First-principles data

[GGA-PBEsol] hexagonal HgMg3O4 (space group P-6m2): Young's modulus (Hill average) = 47.45 GPa, Poisson's ratio (Hill average) = 0.432, hole mass (harmonic mean over directions) = 0.440 m_e